DFT results

Compound & System & Theory & Remark & Result \\
\hline
clean Rh(100) surface after uptake of 3.5 S atoms/nm² & reaction S(g) → S(surface), 1.15 nm² cell & RPBE//r2SCAN+rVV10 & r2SCAN+rVV10 missed its lab check & ΔE$_r$ averaged over coverage from 0 to this value -5.44 eV \\
HCl/Y$_2$O$_3$(111) (bixbyite phase, coverage 6.2 nm⁻², clean starting surface) & reaction HCl(g) → HCl(surface, split or whole), 1.94 nm² cell & RPBE//r2SCAN+rVV10 & not checked against measurements; a rebuilt layer, which a real surface needn't reach & mean ΔE$_{rxn}$ from 4.6 nm⁻² up to this coverage -0.38 eV \\
initially bare GaAs(110), after adsorbing 1.5 Br per nm² & reaction HBr(g) → Br(surface) + 1/2 H2(g), 1.35 nm² cell & r2SCAN+rVV10 & this method missed its lab check on metals & ΔE$_r$ averaged over coverage from 0 to this value -0.95 eV \\
clean Ru(10-10) surface after uptake of 26.2 H atoms/nm² & reaction 1/2 H2(g) → H(surface), 0.92 nm² cell & RPBE//r2SCAN+rVV10 & r2SCAN+rVV10 missed its lab check; r2SCAN+rVV10's magnetism here may be an artefact & ΔE$_r$ averaged over coverage from 0 to this value -0.15 eV; mean ΔE$_{rxn}$ from 17.4 nm⁻² up to this coverage 0.21 eV \\
H-covered 4H-SiC(11-20) (bare starting surface, 18.6 H nm⁻²) & reaction 1/2 H2(g) → H(surface), 1.07 nm² cell & r2SCAN+rVV10 & this method missed its lab check on metals; a rebuilt layer, which a real surface needn't reach & ΔE$_r$ averaged over coverage from 0 to this value -1.01 eV; mean ΔE$_{rxn}$ from 14.9 nm⁻² up to this coverage 0.14 eV \\
Ge(111), with one Cl on each top Ge atom, after adsorbing 1.6 O per nm² & reaction H2O(g) → O(surface) + H2(g), 1.25 nm² cell & HSE06//r2SCAN+rVV10 & r2SCAN+rVV10 missed its lab check on metals; a rebuilt layer, which a real surface needn't reach & ΔE$_r$ averaged over coverage from 0 to this value 0.97 eV \\
clean Ir(100) surface after uptake of 3.4 I atoms/nm² & reaction 1/2 I2(g) → I(surface), 1.18 nm² cell & r2SCAN+rVV10 & this method missed its lab check & ΔE$_r$ averaged over coverage from 0 to this value -2.67 eV; mean ΔE$_{rxn}$ from 0.9 nm⁻² up to this coverage -2.63 eV \\
clean Nb(110) surface after uptake of 9.8 F atoms/nm² & reaction 1/2 F2(g) → F(surface), 0.92 nm² cell & r2SCAN+rVV10 & this method missed its lab check & ΔE$_r$ averaged over coverage from 0 to this value -5.14 eV; mean ΔE$_{rxn}$ from 6.5 nm⁻² up to this coverage -5.07 eV \\
diamond(100)-(2×1), with one H on each dimer atom, after replacing 11.9 H per nm² by F & reaction H(surface) + HF(g) → F(surface) + H2(g), 1.01 nm² cell & HSE06//r2SCAN+rVV10 & r2SCAN+rVV10 missed its lab check on metals & ΔE$_r$ averaged over coverage from 0 to this value 1.10 eV; mean ΔE$_{rxn}$ from 7.9 nm⁻² up to this coverage 1.46 eV \\
initially bare α-quartz SiO2(0001), closed by siloxane bridges, after replacing 7.0 O per nm² by S & reaction O(surface) + H2S(g) → S(surface) + H2O(g), 1.44 nm² cell & r2SCAN+rVV10 & not checked against measurements & ΔE$_r$ averaged over coverage from 0 to this value 1.32 eV; mean ΔE$_{rxn}$ from 4.9 nm⁻² up to this coverage 1.26 eV \\
hydroxylated MgO(111) surface (13.1 bridging OH per nm²) after substitution of 1.1 OH per nm² with F & reaction OH(surface) + HF(g) → F(surface) + H2O(g), 0.92 nm² cell & rev-vdW-DF2//r2SCAN+rVV10 & not checked against measurements & ΔE$_r$ averaged over coverage from 0 to this value -0.91 eV \\
Si(111), with one OH on each top Si atom, after replacing 2.6 OH per nm² by F & reaction OH(surface) + 1/2 F2(g) → F(surface) + 1/2 O2(g) + 1/2 H2(g), 1.15 nm² cell & HSE06//r2SCAN+rVV10 & r2SCAN+rVV10 missed its lab check on metals & ΔE$_r$ averaged over coverage from 0 to this value -0.63 eV \\
clean Au(111) surface after uptake of 10.3 Cl atoms/nm² & reaction Cl(g) → Cl(surface), 0.87 nm² cell & rev-vdW-DF2//r2SCAN+rVV10 & r2SCAN+rVV10 missed its lab check; a rebuilt layer, which a real surface needn't reach & ΔE$_r$ averaged over coverage from 0 to this value -2.23 eV \\
clean Ag(111) surface after uptake of 20.8 H atoms/nm² & reaction 1/2 H2(g) → H(surface), 0.86 nm² cell & RPBE//r2SCAN+rVV10 & r2SCAN+rVV10 missed its lab check; a rebuilt layer, which a real surface needn't reach & ΔE$_r$ averaged over coverage from 0 to this value 0.48 eV; mean ΔE$_{rxn}$ from 13.9 nm⁻² up to this coverage 0.56 eV \\
β-Si$_3$N$_4$(10-10) surface with NH$_2$ and NH densities of 4.5 and 4.5 per nm², after 3.0 HCl per nm² were adsorbed & reaction HCl(g) → HCl(surface, split or whole), 1.32 nm² cell & RPBE//r2SCAN+rVV10 & not checked against measurements & ΔE$_r$ averaged over coverage from 0 to this value -0.81 eV; mean ΔE$_{rxn}$ from 1.5 nm⁻² up to this coverage -0.71 eV \\
F-substituted AlN(0001) (1.0 N per nm² → 3 F each, F/Al_top = 3/4) & reaction N(surface) + 3 HF(g) → 3 F(surface) + NH3(g), 1.00 nm² cell & rev-vdW-DF2//r2SCAN+rVV10 & not checked against measurements; a rebuilt layer, which a real surface needn't reach; the polar slab has an unscreened field & ΔE$_r$ averaged over coverage from 0 to this value -3.91 eV \\
clean rutile GeO$_2$(110) surface after O → 2 Br exchange at 0.9 O sites per nm² & reaction O(surface) + Br2(g) → 2 Br(surface) + 1/2 O2(g), 1.07 nm² cell & rev-vdW-DF2//r2SCAN+rVV10 & not checked against measurements; sensitive to the slab's thickness & ΔE$_r$ averaged over coverage from 0 to this value 0.38 eV \\
hydroxylated α-Al2O3(1-102), with 4.1 terminal OH and 4.1 bridging OH per nm², after adsorbing 4.9 HF per nm² & reaction HF(g) → HF(surface, split or whole), 1.22 nm² cell & RPBE//r2SCAN+rVV10 & not checked against measurements; the starting surface has a lower form & ΔE$_r$ averaged over coverage from 0 to this value -1.50 eV; mean ΔE$_{rxn}$ from 3.3 nm⁻² up to this coverage -1.11 eV \\
VN(100), starting from the clean surface, with 3.0 N per nm² each exchanged for 3 Cl & reaction N(surface) + 3/2 Cl2(g) → 3 Cl(surface) + 1/2 N2(g), 0.67 nm² cell & RPBE//r2SCAN+rVV10 & not checked against measurements; a rebuilt layer, which a real surface needn't reach; its electronic state is in doubt & ΔE$_r$ averaged over coverage from 0 to this value -3.35 eV \\
clean ZrN(100) surface after uptake of 1.2 Br atoms/nm² & reaction 1/2 Br2(g) → Br(surface), 0.84 nm² cell & RPBE//r2SCAN+rVV10 & not checked against measurements & ΔE$_r$ averaged over coverage from 0 to this value -2.59 eV \\
initially bare tetragonal SrTiO3(001), SrO-ended, after adsorbing 7.4 HF per nm² & reaction HF(g) → HF(surface, split or whole), 1.21 nm² cell & RPBE//r2SCAN+rVV10 & not checked against measurements; a rebuilt layer, which a real surface needn't reach & ΔE$_r$ averaged over coverage from 0 to this value -1.51 eV; mean ΔE$_{rxn}$ from 5.0 nm⁻² up to this coverage -1.28 eV \\
initially bare NbN(100), after replacing 2.6 N per nm² by O & reaction N(surface) + 1/2 O2(g) → O(surface) + 1/2 N2(g), 0.78 nm² cell & RPBE//r2SCAN+rVV10 & not checked against measurements; a rebuilt layer, which a real surface needn't reach & ΔE$_r$ averaged over coverage from 0 to this value -1.98 eV \\
initially bare InP(110), after adsorbing 10.9 I per nm² & reaction I(g) → I(surface), 1.47 nm² cell & HSE06//r2SCAN+rVV10 & r2SCAN+rVV10 missed its lab check on metals; a rebuilt layer, which a real surface needn't reach & ΔE$_r$ averaged over coverage from 0 to this value -1.76 eV \\
GaN(10-10) with one OH on each top Ga and one H on each top N, after adsorption of 6.1 HF per nm² & reaction HF(g) → HF(surface, split or whole), 0.99 nm² cell & HSE06//r2SCAN+rVV10 & not checked against measurements; a rebuilt layer, which a real surface needn't reach & ΔE$_r$ averaged over coverage from 0 to this value -0.93 eV; mean ΔE$_{rxn}$ from 4.1 nm⁻² up to this coverage -0.78 eV \\